Simulation summary

With DFT (PBEsol), we obtain for Co2PtNiAl2 (P4mm) an elastic constant C13 of 180.8 GPa, an elastic constant C33 of 244.3 GPa, an elastic constant C44 of 152.1 GPa, a largest spin moment on one atom of 1.249 μB, a Poisson's ratio (Hill average) of 0.300 and a longitudinal speed of sound in a polycrystal of 5.760 km/s.
Calculations on CaAl2C2 (P-3m1) with DFT (PBEsol) yield an elastic constant C13 of 49.16 GPa, an elastic constant C33 of 245.0 GPa, an elastic constant C44 of 109.4 GPa, a Poisson's ratio (Hill average) of 0.164, a longitudinal speed of sound in a polycrystal of 9.584 km/s and a transverse speed of sound in a polycrystal of 6.077 km/s.